First-principles data

O_i point defect near the interface of a-ZrO₂ on a-Al₂O₃, in a-ZrO₂, 4.4 Å from interface 2, nearest neighbours 2 O + 1 Zr (q = +2) and 3 Zr (q = -2); r2SCAN (remark: one site in one model; a metastable level in HSE06; the same calculation in HSE06 missed its lab check); (0/-1) charge transition level above the a-ZrO₂ VBM 1.10 eV
V_O–2H complex near the interface of a-ZrO₂ on a-SiO₂, 1.2 Å from interface 1 on the amorphous ZrO₂ side; TASK (remark: one site in one model; the same calculation in HSE06 missed its lab check); (+2/0) charge transition level above the a-ZrO₂ VBM 2.89 eV